First-principles data

A surface Y atom (bonded to 5 O, and to Cl of the adsorbate; 1.3 Å below the adsorbate-free surface's top heavy atom; one of 2 alike) beside intact adsorbed MoO2Cl2 on (111)-oriented bixbyite Y2O3 with a bare surface (areal coverage of 0.52 per square nanometer) was studied in HSE06 ΔSCF on r2SCAN+rVV10 geometries (remark: its lab check passed, but had no case like this; partly dissociated, with a bond stretched by over 18%; its calibration, in a metal, may not carry over; at best metastable, as a reacted form is lower; less sure for a transition metal in a compound), where its E_B(Y 3d5/2) (adsorbate-free surface E_vac = 0, calibrated to one experimental line) equals 161.16 eV. Within ωB97M-V//ωB97X-D3(BJ), the gas-phase ion-pair formation e⁻ + MnCp(CO)2(PF3) → MnCp(CO)(PF3)⁻ + CO⁺ + e⁻ (remark: not checked against measurements; the double hybrid and the other functionals disagree) is found to have a minimum energy thermochemically required for the reaction at 0 K of 14.65 eV. Be_Si-B_C in 4H-silicon carbide (4H polytype, charge 0, spin 1/2, on the hexagonal site of Si and the quasi-cubic site of C, about Cs symmetry, nucleus: Si with 3 C at 1.87 to 1.90 Å and 1 B at 1.93 Å, 1.93 Å from the atom with the most spin) was studied in HSE06 (remark: this charge is never the stable one; probably depends on the cell's size), where its spin density integrated over the atom's Voronoi cell equals 0.000 electrons, its s-projected spin magnetization within the atom's PAW sphere equals -0.001 electrons, its p-orbital spin population in the atom's PAW sphere equals -0.003 electrons and its d-orbital spin population in the atom's PAW sphere equals 0.003 electrons. Se_Si-Al_Si in Si (silicon) (spin state with total moment 0 μB for defect charge +1 and 1 μB for defect charge 0) was studied in HSE06 (remark: such barriers missed their lab check, and real ones can be far lower), where its Marcus electron-capture barrier, q = +1 equals 0.15 eV. A C atom (bonded to O and Co, and to Ir of the surface; one of 2 alike) of intact adsorbed dicobalt hexacarbonyl tert-butylacetylene on Ir(111), with a quarter layer of O in fcc hollows (2×2) (coverage 0.98 per nm²) was studied in r2SCAN ΔSCF on r2SCAN+rVV10 geometries (remark: not checked against measurements; at best metastable, as a reacted form is lower), where its core-level C 1s binding-energy shift (relative to C bonded to O and Co in gaseous CCTBA, a mean over 6 such atoms, after adding the adsorbate-free surface's work function) equals -1.83 eV, its initial-state part of the C 1s shift (relative to C bonded to O and Co in gaseous CCTBA, a mean over 6 such atoms, after adding the adsorbate-free surface's work function) equals 0.87 eV and its final-state (screening) part of the C 1s shift (relative to C bonded to O and Co in gaseous CCTBA, a mean over 6 such atoms, after adding the adsorbate-free surface's work function) equals -2.70 eV. Within binary-encounter-Bethe (BEB) theory on G0W0 levels//ωB97X-D3(BJ), gaseous MoCl(CO)3 (name: tricarbonylchloromolybdenum) (remark: not checked against measurements) is found to have a total ionisation cross section σ_ion for 70 eV electrons of 17.6 Å², a total ionisation cross section σ_ion for 100 eV electrons of 17.5 Å², a total ionisation cross section σ_ion for 200 eV electrons of 14.3 Å², a total ionisation cross section σ_ion for 500 eV electrons of 8.67 Å² and a total ionisation cross section σ_ion for 1000 eV electrons of 5.32 Å². Within PBEsol, a single In adatom on monolayer 1T-SnS2 (remark: the same calculation in r2SCAN+rVV10 missed its lab check on barriers) is found to have a lowest-barrier direction's hop activation energy of 0.149 eV. one Pb atom on free-standing monolayer 1T-PtSe2 with one Se vacancy in the upper face (where it lands from below) was studied in r2SCAN+rVV10 (remark: this method missed its lab check), where its height relative to the layer mid-plane (negative below) equals -2.78 Å. The reaction TaCl5 → TaCl4* + Cl* (dissociative adsorption) on clean monoclinic HfO2(-111) (simulation box cross-sectional area: 1.31 nm2) was studied in r2SCAN+rVV10 (remark: charges from the smooth valence density), where its Bader charge summed over the atoms from the gas phase, transition state equals -0.26 e and its total Bader charge of the atoms that came from the gas, with the products adsorbed equals -0.37 e. Within r2SCAN on HSE06 geometries, Ti_Si-P_Si in beta-silicon nitride in P63/m, no. 176 (charge 0, spin 1/2, about C1 symmetry, nucleus: N with 3 Si at 1.74 to 1.76 Å, 3.16 Å from the atom with the most spin) (remark: in a test radical the isotropic part was over 25% off the all-electron value) is found to have an a_iso(¹⁴N) of 8.13 MHz and a dipolar hyperfine coupling T of ¹⁴N (A∥ = A_iso + 2T) of 0.70 MHz. Mo on Zn's site in wurtzite ZnO in P63mc (charge +2, spin 1, about C3v symmetry, nucleus: Zn with 4 O at 1.93 to 2.05 Å, 3.36 Å from the atom with the most spin, mean of 6 alike) was studied in r2SCAN on HSE06 geometries (remark: the isotropic part lacks core polarization), where its isotropic hyperfine coupling constant of ⁶⁷Zn equals 2.34 MHz and its axial hyperfine parameter b(⁶⁷Zn) (where A∥ = a + 2b) equals 0.15 MHz. The reaction Si-C + CH3OH → Si-OCH3 + H-C of one molecule with one Si-C bond in amorphous SiBCN network in which 8% of the atoms are hydrogen (simulation cell Si28B24N54C8H10) (one bond chosen as representative, 1.81 Å long, coordination 2 N + 2 C at the attacked Si and 2 B + 2 Si at the leaving C, angles to the bond at that C 81°, 104°, 132°) was studied in r2SCAN on r2SCAN+rVV10 geometries (remark: barely checked against measurements; the glass is a bond-switching model; other bonds change too; this glass's gap and easiest reactions may be those of defects; probably about 0.2 eV too low, to judge by coupled cluster on molecules; the attacked bond doesn't fully break), where its TS energy (relative to the isolated molecule and bare glass) equals 2.47 eV and its E_act with respect to the molecule's most favorable state next to the bond equals 2.90 eV. the reaction O2* → 2 O* on Si/Ti-terminated C54-TiSi2(131) (axes a < b < c) was studied in harmonic transition-state theory on RPBE//rev-vdW-DF2 (remark: it probably has a faster way to split; no saddle, as the path falls straight to the products), where its log₁₀ of the forward rate constant k_f (s⁻¹) at 200 °C equals 12.9, its log₁₀ of the forward rate constant k_f (s⁻¹) at 300 °C equals 13.0, its log₁₀ of the forward rate constant k_f (s⁻¹) at 400 °C equals 13.1, its log₁₀(k_−1/s⁻¹), reverse step, per site with θ = 1 for each reacting adsorbate, T = 300 °C equals -32.0 and its log10 of the reaction probability per gas-surface collision at 300 °C equals 0.0. Within optB86b-vdW on r2SCAN geometries, the point defect Hf_Si in hexagonal Pd2Si (palladium silicide) in P-62m, no. 189 (lowest-energy inequivalent site) (remark: not checked against measurements) is found to have a dissolution energy of Hf with elemental bulk Hf and Si as reference states of 0.29 eV. Within r2SCAN, an In atom (bonded to 6 O; 2.85 Å from the defect) at interstitial H (charge +1; as a hydroxyl; nearest metals In at 2.5 Å, In at 2.6 Å, In at 2.7 Å, In at 2.8 Å and In at 2.9 Å) in amorphous In2O3 (remark: not checked against measurements; a learned potential made the glass; without the cell's charged background, about 0.2 eV higher per unit of positive charge; with the core hole its sign may differ) is found to have an initial-state chemical shift of the In 1s binding energy from its mean in the defect-free film of -0.11 eV and an In 1s binding energy shift in the initial-state approximation, relative to the same atom without the defect of 0.14 eV. The reaction AlCl3(g) + NH2* → NH(AlCl2)* + HCl(g) (exchange with a surface group; the two bonds swap partners) at a surface Al atom on AlN(0001) with H background coverage around the reaction site (0.75 ML H coverage, H on an adjacent Al, 1.00 nm² surface cell) was studied in rev-vdW-DF2//r2SCAN+rVV10 (remark: not checked against measurements; a higher saddle may lie on the way; a lower path may exist; no saddle was found; the surface rearranged as it relaxed), where its energy barrier measured from the start of the path equals 2.99 eV.